Computed values

When chalcopyrite copper thiogallate is calculated with PBEsol, the mean electron mass is 0.13 m_e. In the lab, it shows an electron mass of 0.13 m_e (phase-shift-difference). We ran r2SCAN on LiLa2TaO6 (P21/c) and found that its mean electron mass is 2.22 m_e. When AuAlSe2 (I-42d) is calculated with HSEsol, the mean electron mass is 0.10 m_e. We ran vdW-DF-C09 on NaLaTl2I6 (R3, #146) (remark: doubtful: it relaxed to a cell whose proportions differ from the given one's by over 8%) and found that its mean electron mass is 2.05 m_e. We ran PBEsol on LiIO3 (lithium iodate) (P63, #173) (under uniaxial strain of +1% in the [0001] direction) and found that its mean electron mass is 0.75 m_e. We ran HSE06 on CsSr2BiO5 (Immm, #71) (fixed RbSr2BiO5 cell) and found that its mean electron mass is 0.53 m_e. When SiO2 (P6322) is calculated with r2SCAN, the mean electron mass is 0.57 m_e. As measured, SiO2 (amorphous) has an electron mass of 0.5 m_e (film, tunnelling effective mass, thermally grown thin oxide, Fowler-Nordheim tunnelling). We ran r2SCAN on Sr3ZnSb2O9 (P-3m1, #164) and found that its mean electron mass is 0.23 m_e. When Ba2Sr4N3H3 (C2/m, #12) is calculated with r²SCAN+rVV10, the mean electron mass is 0.57 m_e. We ran PBEsol on Ca3AsBrCl2 (P4/mmm, #123) and found that its mean electron mass is 0.38 m_e. When Mg6SeS2Te3 (P31m, #157) (under biaxial strain of -0.5% in the (0001) plane) is calculated with TASK, the mean electron mass is 0.30 m_e. When K2BaMnV2O8 (P-3m1, #164) (+2% biaxial (11-20) strain at constant perpendicular cell length) is calculated with PBEsol, the mean electron mass is 1.64 m_e. When Sr2HfPbO6 (R3) is calculated with r2SCAN (remark: doubtful), the mean electron mass is 0.48 m_e. When C6H5I2N (P212121, #19) (under biaxial strain of +1% in the (010) plane) is calculated with rVV10, the mean electron mass is 1.84 m_e. When Rb2MgBr2Cl2 (I4/mmm, #139) is calculated with PBEsol, the mean electron mass is 0.36 m_e. When B2S2O9 (C2, #5) (under 1.5 GPa) is calculated with PBEsol+D3(BJ), the mean electron mass is 0.85 m_e.